Calculated properties

Q: What does r²SCAN-D4//ωB97X-D3(BJ) give for the gas-phase dissociative ionization e⁻ + Ru(acac)2(cod) → Ru(acac)(cod)⁺ + acac + 2 e⁻ (acac: acetylacetonato, cod: 1,5-cyclooctadiene) (remark: not checked against measurements)?
A: The thermochemical onset at 0 K is 9.26 eV.

Q: What does DFT-PBEsol give for vacancy-containing ZrO<sub>2</sub>, antipolar o-phase (Pbca), 1.56% of O lattice sites unoccupied without compensation (lattice-matched to the (111) plane of the polar phase at 0% biaxial strain, in its own lowest-energy orientation, Zr<sub>32</sub>O<sub>63</sub> supercell) (remark: not checked against measurements)?
A: The shortest lattice parameter of the pseudocubic cell is 5.033 Å, the intermediate pseudocubic lattice parameter is 5.062 Å and the longest cell edge in the pseudocubic setting is 5.251 Å.

Q: What does RPBE on rescaled r²SCAN geometries give for a free-standing 0.59 nm thick (001) film of TaAs in I41md (4 atomic layers, unlike faces with the top one Ta-terminated, with 8.4 H atoms/nm² adsorbed in an ordered layer on the top face, 300 K, current along the less conductive in-plane <100> axis) (remark: not checked against measurements; functionals differ widely on its moments)?
A: The G<sub>ball</sub>/W (ΔE<sub>F</sub> = -0.2 eV) is 2.99 G₀/nm, the G<sub>ball</sub>/W (ΔE<sub>F</sub> = -0.1 eV) is 3.10 G₀/nm, the G<sub>ball</sub>/W (ΔE<sub>F</sub> = +0.1 eV) is 2.52 G₀/nm and the G<sub>ball</sub>/W (ΔE<sub>F</sub> = +0.2 eV) is 2.15 G₀/nm.

Task: estimate the PBE0-D3(BJ)//ωB97X-D3(BJ) result for the gas-phase dissociative ionization e⁻ + Mg(NHMe)(NEtMe) → Mg(NHMe) + NEtMe⁺ (rearranged) + 2 e⁻ (remark: not checked against measurements).
Answer: thermochemical onset at 0 K 8.01 eV

Task: estimate the PBEsol ΔSCF on r²SCAN+rVV10 geometries result for a C atom (in C2H3O2; bonded to 3 H and C) of reacted acetic acid (split into C2H3O2 (on Sn) and H (on O)) on clean rutile-SnO<sub>2</sub>(110) slab (adsorbed at an areal density of 0.78/nm²) (remark: its lab check passed, but had no case like this; other products may be lower).
Answer: C 1s binding energy (referenced to the vacuum level of the adsorbate-free surface, calibrated to one measured line) 291.32 eV

Task: estimate the rev-vdW-DF2//r²SCAN+rVV10 result for the etch step CF3I(g) → CF3 (on 1 Ge) + I (on 1 Ge) (CF3I breaking its C-I bond) on bare Ge(111), with adatoms and rest atoms (2×2) (simulation cell of 1.66 nm²) (remark: not checked against measurements).
Answer: E<sub>ads</sub> = E(surface + reactant) − E(surface) − E(reactant) -0.44 eV and ΔE<sub>rxn</sub> from isolated reactants to product -1.77 eV

Task: estimate the r²SCAN+rVV10//rev-vdW-DF2 result for the reaction Ir(MeCp)(cod)* → Ir(cyclo[CCH2CH2CHCHCH2CH2CH])(MeCp)* + H* on Ir(211) precovered with 1.1 (MeCp) per nm² (1.82 nm² cell, cod: 1,5-cyclooctadiene) (remark: the same calculation in rev-vdW-DF2 missed its lab check on clean surfaces' barriers).
Answer: TS energy vs. gas-phase reactant -4.24 eV

Q: What does r²SCAN+rVV10 give for a Si atom (in H4Si2; bonded to 2 H and Si, and to N of the surface; one of 2 alike) of reacted Si2H6 (split into H4Si2 (on N) and 2 × H (on Al)) on clean AlN(10-10) slab (adsorbed at an areal density of 1.08/nm²) (remark: other products may be lower)?
A: The shortest Si–H bond length is 1.48 Å, the max. Si-H bond distance is 1.57 Å, the bond distance R(Si–Si) is 2.38 Å, the bond length between adsorbate Si and surface N is 1.73 Å and the perpendicular height above the outermost heavy atom of the adsorbate-free substrate is 1.6 Å.

Q: What does DFT-r2SCAN give for interstitial O in zinc-blende CdTe in F-43m (in the lowest form on its migration path) (remark: a rival form or path lies close; not checked against measurements)?
A: The Ω<sub>rel</sub> at q = 0 is 14.1 Å³.

Q: What does DFT-PBEsol give for a single Cr adatom at a triangular-microfacet step edge (B step) on the (111) face of Au (remark: the same calculation in r2SCAN+rVV10 missed its lab check on metal adatoms)?
A: The E<sub>ad</sub> at the lower side of the step edge (isolated-atom reference, negative = stable) is -3.464 eV.

Q: What does BEEF-vdW on rev-vdW-DF2 geometries give for an ordered monolayer of the alkyne C6H10 (R-C≡CH → RCC* + ½ H2, R = butyl) on bare Pt(111) (4.28 molecules per nm², 2 per cell) (remark: not checked against measurements)?
A: The substrate work function before coating is 5.92 eV.

Q: What does DFT-r2SCAN give for an O atom (bonded to 1 In and 2 Ga; 3.43 Å from the defect) at an O vacancy (charge +2; the missing O was bonded to 1 In and 2 Ga; nearest metals Ga at 1.7 Å, Ga at 1.8 Å, In at 2.1 Å, Ga at 2.9 Å and Ga at 3.2 Å) in amorphous ternary oxide containing indium and gallium in a mole ratio of 1 to 1 (remark: not checked against measurements; a learned potential made the glass; includes a lasting rearrangement of the glass; without the cell's charged background, about 0.2 eV higher per unit of positive charge; with the core hole its sign may differ)?
A: The ΔE<sub>B</sub>(O 1s, initial state) with respect to the pristine-film O average is 0.02 eV and the change in the atom's initial-state O 1s binding energy on introducing the defect is -0.39 eV.

Q: What does rev-vdW-DF2 give for an ordered monolayer of the phosphonic acid C11H25O4P (R-PO(OH)2 → RPO3H* + ½ H2, R = 11-hydroxyundecyl) on unmodified NiAl (110) surface (3.46 molecules/nm², 2 per cell)?
A: The gauche defect count of the molecular tails is 0 per cell, the ⟨N<sub>bonds</sub>⟩ (molecule–surface) is 2 per molecule and the mean d(O_mol–Al_surf) is 1.90 Å.

Task: estimate the optB88-vdW//rev-vdW-DF2 result for the MoF₆ + SiI₃ → MoF₅ + SiFI₃ reaction with all species adsorbed on Si-terminated Mo₅Si₃(110) (remark: this method puts whole depositions too far uphill).
Answer: energy change of the surface reaction, each species adsorbed on its own -0.30 eV

Task: estimate the binary-encounter-Bethe (BEB) theory on Hartree-Fock orbitals with an ωB97M-V threshold result for gaseous Te(NEtMe)2 (name: bis(ethylmethylamido)tellurium) (remark: not checked against measurements).
Answer: electron-impact TICS at 50 eV 24.1 Å², electron-impact TICS at 70 eV 25.3 Å², electron-impact TICS at 100 eV 24.5 Å², electron-impact TICS at 200 eV 19.2 Å², electron-impact TICS at 500 eV 11.1 Å² and electron-impact TICS at 1000 eV 6.72 Å²

Task: estimate the rev-vdW-DF2//r²SCAN+rVV10 result for the ligand transfer Cl* + Hhfac → hfac* + HCl, which hands hfac to a top La atom (originally bonded to 8 Cl) on (10-10)-oriented LaCl<sub>3</sub> surface (surface area of 1.96 nm² per cell) (remark: r2SCAN+rVV10 missed its lab check on barriers).
Answer: activation energy from the adsorbed state 0.53 eV, relative energy of the transition state, with the separated reactants as zero -0.27 eV, reverse reaction barrier with the products still adsorbed 0.09 eV and largest cumulative energy rise from any state to a later one on the reaction and desorption pathway 0.67 eV